* PhSH adsorbed on hydroxylated monoclinic HfO2(-111), with 2.3 terminal OH and 2.3 bridging OH per nm², associative (non-dissociative) adsorption at 0.76 nm⁻²: RPBE-D3//r²SCAN+rVV10 (remark: not checked against measurements) adsorption energy (negative if bound) -1.16 eV
* Ir(MeCp)(cod) adsorbed on Ir(111) precovered with 1.2 (MeCp) per nm², 1.61 nm² cell, cod: 1,5-cyclooctadiene: RPBE//rev-vdW-DF2 (remark: the same calculation in rev-vdW-DF2 missed its lab check on clean surfaces) adsorption energy (negative if bound) 0.57 eV
* Ti(OMe)4 adsorbed on amorphous SiO2 with 4.1 OH per nm², associative (non-dissociative) adsorption at 0.69 nm⁻²: ωB97M-V//r²SCAN+rVV10 (remark: the same calculation in r2SCAN+rVV10 missed its lab check; one small patch, and a learned potential made the glass; counts from the monomer, though the vapour can be largely dimers; the surface is metastable, as it has a lower form) adsorption energy (negative if bound) -1.47 eV
* surface-bound HF on aluminum-terminated θ-CuAl2(001): rev-vdW-DF2 (remark: this method missed its lab check; some starts fell apart, so it may be short-lived) adsorption energy (negative if bound) -0.20 eV